Calculated properties

[optB88-vdW on rev-vdW-DF2 geometries] bare Cu(111) surface, ordered monolayer of the thiol C8H18S (R-SH → RS* + ½ H2, R = octyl), 4.55 molecules per nm², 1 per cell (remark: not checked against measurements; without the metal adatoms that real thiolates bind): per-molecule reaction energy ΔE_r (from the uncoated surface and gaseous reactant, ΔE_r < 0 favorable) = -1.96 eV